The band of the torsion of OH bonded to Si (mixed with the motion of the slab's own bonds; 7 modes per cell) on OH-functionalized 4H-SiC(0001) with one group per top-layer Si atom (in-plane cell area of 1.0 nm²) was studied in rev-vdW-DF2 (remark: not checked against measurements; an idealized termination; less sure, as it couples to atoms that were held), where its out-of-plane IR intensity per cell equals 0.0 km/mol. Within RPBE + harmonic transition-state theory on rescaled r2SCAN geometries and vibrations, S migration by the interstitial mechanism in Mo [Im-3m] (remark: not checked against measurements; the barrier differs much at the rougher settings that chose the path; most of the impurity would be trapped at vacancies, so a measured diffusivity would be lower) is found to have a log10 of the diffusion coefficient in m²/s at 100 °C of -10.4, a log10 of the diffusion coefficient in m²/s at 400 °C of -9.1, a log10 of the diffusion coefficient in m²/s at 800 °C of -8.5, an apparent activation energy of the diffusion coefficient at 400 °C of 0.22 eV and a base-10 logarithm of the Arrhenius prefactor for diffusion in m²/s at 400 °C of -7.4.